At the rev-vdW-DF2 level, Si₂H₆* on Si-terminated PtSi(011) (b < a < c) at a preadsorbed Si coverage of 15.8 nm⁻² (supercell area of 1.58 nm²) (remark: the search may have missed a lower arrangement of the layer) shows a max. Si-H bond length (adsorbate) of 1.50 Å and a Si–Si bond distance in the adsorbate of 2.35 Å.